1. K4ZnO3 [Cc]: r²SCAN ε<sub>∞</sub> (r2SCAN) 2.90
2. Ba6Hf5TiO18 [C2/m]: r²SCAN ε<sub>∞</sub> (r2SCAN) 4.56
3. orthorhombic AlC<sub>2</sub>P [Pmc2<sub>1</sub>, #26]: r²SCAN ε<sub>∞</sub> (r2SCAN) 6.78
4. orthorhombic AlLiSi<sub>2</sub>C<sub>3</sub> [Cmc2<sub>1</sub>, #36]: r²SCAN ε<sub>∞</sub> (r2SCAN) 7.04
5. orthorhombic Sn<sub>2</sub>Be<sub>3</sub>P<sub>4</sub>Se [P222, #16]: r²SCAN ε<sub>∞</sub> (r2SCAN) 8.82
6. tetragonal AgNaI<sub>2</sub> [P4/mmm, #123]: r²SCAN ε<sub>∞</sub> (r2SCAN) 4.84
7. tetragonal AuZnCuI<sub>4</sub> [I-4, #82]: r²SCAN ε<sub>∞</sub> (r2SCAN) 5.52
8. rhombohedral Ti<sub>2</sub>GaLiO<sub>6</sub> [R3, #146]: r²SCAN ε<sub>∞</sub> (r2SCAN) 5.14
9. KNb(BO3)2 [R-3]: r²SCAN ε<sub>∞</sub> (r2SCAN) 3.41
10. tetragonal Sr<sub>4</sub>Ge<sub>3</sub>O<sub>10</sub> [I4/mmm, #139]: r²SCAN ε<sub>∞</sub> (r2SCAN) 4.02
11. AlN [F-43m]: r²SCAN ε<sub>∞</sub> (r2SCAN) 4.25 [experiment: electronic permittivity 4.2 (zinc blende)]
12. triclinic CsZnVO<sub>4</sub>·H<sub>2</sub>O [P1, #1]: r²SCAN ε<sub>∞</sub> (r2SCAN) 3.27